Calculated properties

Ge(001)-(2×1) with all other surface sites capped by H, reaction SiH2* → Si* + H2(g) (elimination from an adsorbed fragment; the group's H leaves with one of its own H atoms) bridging neighbouring atoms of two dimers in one row (Ge and Ge), 2.56 nm² cell; RPBE//r2SCAN+rVV10 (remark: not checked against measurements); energy of reaction to the separated products 0.99 eV; reaction energy, final state = products on the surface before desorption 1.00 eV; desorption energy E<sub>des</sub> (gaseous product) -0.01 eV
In-Ga-Zn oxide (amorphous, 1:3:2 metal atomic ratio), O atom (of a hydroxyl; neighbours Ga at 2.05 Å (which has 5 O), Zn at 2.09 Å (4 O), Zn at 2.30 Å (5 O); H at 0.971 Å; 0.97 Å from the defect) at interstitial H (charge -1; as a hydroxyl; nearest metals Zn at 2.4 Å, Zn at 2.5 Å, Ga at 2.5 Å, Zn at 2.8 Å and In at 3.1 Å); LAK ΔSCF on r2SCAN geometries (remark: a learned potential made the glass; metals trap two of the electrons, and in HSE06 such forms are almost never as stable as charge +1; includes a lasting rearrangement of the glass; without the cell's charged background, about 0.2 eV higher per unit of positive charge); O 1s chemical shift in binding energy, referenced to the average of all O sites in the defect-free film 1.14 eV
single Co adatom on free-standing pristine monolayer 1H-WSe<sub>2</sub> under 2% biaxial tensile strain; rev-vdW-DF2 on r2SCAN+rVV10 geometries (remark: the same calculation in r2SCAN+rVV10 missed its lab check); binding strength at the deepest site, measured from the isolated atom (positive if bound) 2.50 eV; transition-state energy relative to the isolated atom, for passage through the sheet -1.61 eV
dissociative electron attachment to gas-phase CH<sub>2</sub>FCN yielding CH<sub>2</sub>CN⁻ + F, parent molecule: fluoroacetonitrile; PBE0-D3(BJ)//ωB97X-D3(BJ) (remark: not checked against measurements); thermochemical onset at 0 K 2.58 eV
free-standing (001) slab of polar orthorhombic (Pca21) HfO<sub>2</sub> with 6 cation layers, polar axis c, with 1 HF taken up on each face per 26 Å² cell, faces named by its polarization as cut; one-shot HSE06 on r2SCAN+rVV10 orbitals and geometries (remark: not checked against measurements; the film left that phase as it relaxed, and what it became depends on the search; sensitive to the arrangement of H; the k-mesh can miss a band edge); surface ionization energy at the positive end of the polarization 8.12 eV; ionization potential of the negatively polarized surface 7.04 eV; electron affinity of the positive polar surface 2.58 eV; electron affinity E<sub>vac</sub> − E<sub>C</sub> on the side with negative bound polarization charge 1.49 eV; calculated band-gap energy (counting any surface states) 5.55 eV
heavily doped SiGe (F-43m) with 3.12% substitution of Si by P ([P] = 7.3×10²⁰ cm⁻³), ordered alloy, periodic array of neutral dopants, at the undoped r2SCAN lattice, no spin-orbit coupling; HSE06 on r2SCAN geometries (remark: not checked against measurements); energy of the L valley above the CBM (undoped) 0.427 eV; dopant-induced change in the L-valley offset from the conduction band edge -0.022 eV
amorphous Al<sub>2</sub>O<sub>3</sub> with a surface OH density of 7.2 nm⁻², C atom (bonded to 2 H, C and Al; C-C 1.54 Å, C-Al 1.99 Å; one of 2 alike) of intact adsorbed AlEt3, coverage 0.90 per nm²; r2SCAN+rVV10 (remark: one small patch, and a learned potential made the glass; the surface is metastable, as it has a lower form); C–H bond length 1.10 angstrom; vertical offset Δz from the highest non-H atom of the pre-adsorption surface 2.4 angstrom
Ti<sub>3</sub>AlC–monoclinic HfO<sub>2</sub>–Ti<sub>3</sub>AlC junction with all three layers (001)-oriented, C atom (bonded to 6 Ti at 2.02 to 2.21 Å; 3.0 Å from the defect's centre; 1.9 Å into the electrode from the electrode's outer plane) at interstitial O (4.1 Å into the electrode from the electrode's outer plane) in a stack; r2SCAN ΔSCF (remark: atoms' shifts narrowly missed their lab check; one small model of the interface; the stack's own moments are left out); BE(C 1s) from the Fermi level after calibration against a single measured line 282.10 eV; C 1s XPS chemical shift from the mean line of the electrode interior in the defect-free stack 0.12 eV
BPSG oxide with atomic ratios B/Si = 3/14 and P/Si = 2/14 (simulation cell Si<sub>28</sub>B<sub>6</sub>P<sub>4</sub>O<sub>75</sub>), reaction Si-O + H2 → Si-H + H-O of one molecule with one Si-O bond, at one 1.62 Å bond picked as typical, with the attacked Si bonded to 4 O, and the leaving O to 2 Si at an angle of 143° to the bond, in the product; r2SCAN+rVV10 (remark: the glass is a bond-switching model); Bader charge on the attacked Si atom 3.13 e; QTAIM charge of the leaving O atom -1.48 e; AIM charge on the attacking hydrogen atom from the reactant molecule -0.66 e; q<sub>Bader</sub>(transferred H) 0.67 e
adsorbate-free Ru(0001) surface, ordered monolayer of the thiol C12H10S (R-SH → RS* + ½ H2, R = biphenyl-4-yl), 3.17 molecules per nm², 1 per cell; rev-vdW-DF2 (remark: this kind of calculation missed its lab check; such changes were mostly too negative); overlayer-induced change in work function ΔW -1.48 eV
In-Ga-Zn oxide (amorphous, 1:1:4 metal atomic ratio), Zn atom (bonded to 4 O; 3.54 Å from the defect) at interstitial H (charge +1; as a hydroxyl; nearest metals Zn at 2.3 Å, Zn at 2.5 Å, Zn at 2.5 Å, In at 2.6 Å and Ga at 2.7 Å); LAK on r2SCAN geometries (remark: such values missed their lab check; a learned potential made the glass); ⁶⁷Zn quadrupole coupling C_Q (eQV_zz/h) -21.6 MHz
gas-phase dissociative electron attachment e⁻ + RhCp(CO)(PH3) → RhCp(CO)⁻ + PH3; B2GP-PLYP-D3(BJ)//ωB97X-D3(BJ) (remark: not checked against measurements); thermochemical onset at 0 K 0.64 eV
Pca2_1 ZrO<sub>2</sub>:Nb with 12.5% Nb and 3.12% charge-compensating vacancies, both on the cation sublattice, stress-free, one quasi-random Zr27Nb4O64 cell; r2SCAN+rVV10; effective CN of Nb 5.9; mean bond length around Nb 2.019 angstrom; effective CN of Zr 6.7; mean bond length around Zr 2.140 angstrom; effective CN of O 3.2; mean bond length around O 2.119 angstrom
the gas-phase dissociative ionization e⁻ + PtOCl → PtCl⁺ + O + 2 e⁻; PBE0-D3(BJ)//ωB97X-D3(BJ) (remark: not checked against measurements; a ground state's spin is unsure); thermochemical onset at 0 K 13.42 eV
gaseous Zr(NMe2)2(OH), name: bis(dimethylamido)(hydroxo)zirconium; binary-encounter-Bethe (BEB) theory on Hartree-Fock orbitals with an ωB97M-V threshold (remark: not checked against measurements; Hartree-Fock's electronic state may differ from DFT's); total ionisation cross section σ<sub>ion</sub> for 8 eV electrons 0.715 Å²; total ionisation cross section σ<sub>ion</sub> for 10 eV electrons 1.43 Å²; total ionisation cross section σ<sub>ion</sub> for 12 eV electrons 2.39 Å²; total ionisation cross section σ<sub>ion</sub> for 15 eV electrons 4.32 Å²; total ionisation cross section σ<sub>ion</sub> for 20 eV electrons 8.74 Å²; total ionisation cross section σ<sub>ion</sub> for 30 eV electrons 15.3 Å²
interstitial F in amorphous In-Ga-Zn oxide (In:Ga:Zn = 1:4:1), at a site where it rests at charge -1 as a fluoride ion, with F bonded to Ga at 1.99 Å, Zn at 2.08 Å, Ga at 2.29 Å, Fermi level at the conduction band minimum, against ½F2; HSE06 (remark: a learned potential made the glass; not checked against measurements; one site in one model); E^f (q = -1) -3.78 eV
gaseous MoO2H2, name: dihydridodioxomolybdenum; ωB97M-V without VV10//ωB97X-D3(BJ) (remark: not checked against measurements); static isotropic electronic polarizability α<sub>iso</sub> 6.91 Å^3
otherwise H-covered Ge(110), reaction CH3* + H* → CH4(g) (recombinative desorption) at two bonded surface atoms (Ge-CH3 and Sn-H), 1.36 nm² cell; transition-state theory on r2SCAN+rVV10 (remark: this method missed its lab check on barriers; a higher saddle may lie on the way; the surface rearranged as it relaxed); log10(k/s⁻¹) at 300 °C -4.8; log10(k/s⁻¹) at 400 °C -2.1; log10(k/s⁻¹) at 500 °C 0.0
SiO<sub>2</sub>(101) (α-cristobalite, 4.9 single silanols/nm²), band of the bend of CH bonded to two C (mixed with the motion of the slab's own bonds; the 7th highest in wavenumber of 7 such; one mode per cell) at the reacting site after the step O-H* + SiPh(OMe)3 → O-SiPh(OMe)2* + MeOH, 1.6 nm² cell; r2SCAN+rVV10 (remark: such values missed their lab check in r2SCAN+rVV10; the product may have lower forms; less sure, as it couples to atoms that were held); wave number (harmonic) 719 1/cm
4H-SiC (P6<sub>3</sub>mc), Ir replacing Si, 4H polytype, hexagonal (h) Si site, charge +1, no free-carrier scattering, 1e20 defects/cm³, 300 K, relaxation-time approximation; HSE06 (partly with r2SCAN force constants) + T-matrix and Boltzmann transport (remark: the same calculation in r2SCAN missed its lab check on dopants that give free carriers; the defect's scattering is probably a little low; from a small supercell, whose images affect the defect strongly); phonon frequency at 50% cumulative lattice thermal conductivity 6.2 THz; phonon mean free path ℓ at which the normalised accumulated κ is 50% 95 nm
hydrogen interstitial in low-density a-InGaZnO<sub>4</sub> with a density of 5.53 g cm⁻³, 168-atom sample no. 2, Fermi level at the conduction band minimum, against ½H2; r²SCAN (remark: a learned potential made the glass; the activation energy is too high, to judge by measurements); formation plus migration energy for long-range diffusion, from the lowest-energy site, charge state +1 0.25 eV
oxygen at the Σ9 (221)[1-10] symmetric tilt grain boundary in bcc molybdenum, one solute atom per 0.89 nm²; r²SCAN (remark: only its sign was checked against measurements); Rice-Wang ΔW<sub>sep</sub> per solute, no solute migration to a better surface site after cleavage (< 0 embrittling) -0.94 eV; change in work of separation per unit area (solute left in its as-cleaved position) -0.17 J/m2
BHCl<sub>2</sub>(ads) → BHCl(ads) + Cl(ads) on the Cu(111) surface; rev-vdW-DF2 (remark: this method missed its lab check); activation energy from the adsorbed reactant 0.22 eV; E<sub>TS</sub> relative to the gas-phase reactant -0.45 eV
heavily doped InAs (F-43m) with 1.56% substitution of In by Sn ([Sn] = 2.8×10²⁰ cm⁻³), periodic array of neutral dopants, at the undoped r2SCAN+rVV10 lattice, no spin-orbit coupling; LAK on r2SCAN geometries (remark: the same calculation in HSE06 missed its lab check); calculated ΔE<sub>g</sub> on doping (host-like band edges) -0.038 eV
the gas-phase reaction Hf(NHtBu)(OMe)3 → Hf(NH2)(OMe)3 + Me2C=CH2; PBE0-D3(BJ); imaginary frequency of the transition state (absolute value) 846 1/cm; d(C-H) of the breaking bond in the transition state 1.757 angstrom; d(N-C) of the breaking bond in the transition state 1.586 angstrom; forming N-H bond length in the transition state 1.121 angstrom
cubic AlNi (Pm-3m), step running along the [1-10] direction on the (110) facet, unreconstructed, one layer high, from the vicinal (4 4 -1) surface with terraces 11.4 Å wide, second lowest-energy edge termination in PBEsol at midway chemical potentials, whose least coordinated atom is Ni with 7 neighbours, with 0.5 fewer Al atoms per period than the crystal and its terraces would have, mean over the Al atoms with 10 neighbours within 2.98 Å; PBEsol; outward displacement from the bulk position normal to the vicinal surface 0.08 angstrom; average bond length change relative to bulk 0.6 %
Si, B-vacancy complex, charge +1, C3v symmetry; RPBE at r2SCAN's lattice; mean B–Si distance over 3 neighbors of the defect B atom in a 64-site cell with one k-point 2.039 angstrom
NbSi2 (P6222), antisite disorder, long-range order parameter 0.50, where 1 is ordered and 0 random, atoms at rest, averaged over directions; LDA + Kubo-Greenwood on PBEsol geometries (remark: not checked against measurements; the lattice partly rebuilt itself on relaxing; not fully relaxed); ρ<sub>res</sub> 198 μΩ cm
B1 MgO, (111) film clamped to the lattice of NbN, space group R-3m; r2SCAN+rVV10 (remark: not checked against measurements); mean bond distance around Mg 2.154 angstrom; d<sub>min</sub> of Mg bonds 2.154 angstrom; effective coordination number (ECN) of magnesium 6; maximum deviation of magnesium from its ideal crystallographic position 0.00 angstrom; maximum deviation of oxygen from its ideal crystallographic position 0.00 angstrom
aqueous Si–N cleavage of the SiF<sub>3</sub>-N(SiH<sub>3</sub>)<sub>2</sub> cluster model of SiN_x with water as the reactant and NH<sub>3</sub> as the promoter, 3 further explicit waters, etchant at 1 mol/L, an alternative to the lowest path found, associative path; r2SCAN-D4/SMD//B3LYP-D4 (remark: this method missed its lab check; ωB97M-V's Si-N barriers are far below those from measured etch rates); Gibbs energy of activation at 25 °C taken as the largest increase from the reactants or any preceding minimum 45.9 kJ mol⁻¹
the aqueous cleavage of the Si-N bond of Si(NHSiH3)(OH)2-NHSiH3 (a cluster model of silicon nitride) by water (helped by H3PO4), 3 further explicit waters, etchant at 1 mol/L, associative path; ωB97M-V/C-PCM//B3LYP-D4 (remark: this method missed its lab check; the change with temperature is unreliable; ωB97M-V's Si-N barriers are far below those from measured etch rates); log10 of the reaction rate per bond in 1/s from the Eyring equation at 80 °C with 1 M etchant 2.8; log10 of the reaction rate per bond in 1/s from the Eyring equation at 160 °C with 1 M etchant 2.6
self-trapped holes (a peroxide at charge +2) in amorphous In-Ga oxide (In:Ga = 1:2), on atoms within a few Å of an O site at the top of the valence band, originally bonded to In at 2.02 Å, In at 2.08 Å, In at 2.12 Å, Fermi level at the conduction band minimum, against the perfect film; HISS (remark: a learned potential made the glass; not checked against measurements, and a related check on crystals missed; a single hole may be bound too weakly; one site in one model); E^f (q = +1) 3.02 eV